When the reaction Rh(MeCp)* + H* → Rh* + MeCpH* on Rh(100) (MeCpH: 1-methylcyclopentadiene) is calculated with rev-vdW-DF2 (remark: the saddle is only one stage's, and another may be higher; the barrier may be far too high, as the path may not begin at the reactant's lowest pose; DFT didn't follow the whole path), the Rh-C distance in the transition state (breaking bond) is 2.23 Å, the C-H distance in the transition state (forming bond) is 1.50 Å, the magnitude of the transition state's imaginary frequency (rigid slab) is 771 cm-1, the net Bader charge on the adsorbate in the transition state is -0.12 e and the zero-point correction to the forward barrier is 0.00 eV.